Calculated properties

- amorphous In-Ga-O with In:Ga = 1:2, O atom (bonded to 1 In and 2 Ga; to 1 In and 3 Ga without the defect; 2.80 Å from the defect) at an O vacancy with one H 3.6 Å away (charge -1; as H on metal; the missing O was bonded to 1 In and 2 Ga; the metals nearest to the vacant site are In at 1.5 Å, Ga at 1.7 Å, In at 2.5 Å, Ga at 3.0 Å and Ga at 3.3 Å): LAK on r2SCAN geometries (remark: such values missed their lab check; a learned potential made the glass; metals trap two of the electrons, and in HSE06 such forms are almost never as stable as charge +1) ¹⁷O C_Q 3.81 MHz
- amorphous Ga-Zn-O with Ga:Zn = 5:1, O atom (bonded to 4 Ga; 3.01 Å from the defect) at an O vacancy (charge +2; the missing O was bonded to 3 Ga; nearest metals Ga at 1.8 Å, Ga at 2.0 Å, Ga at 2.4 Å, Ga at 3.2 Å and Ga at 3.2 Å): HSE06 on r2SCAN geometries (remark: such values missed their lab check; a learned potential made the glass) ¹⁷O C_Q -3.09 MHz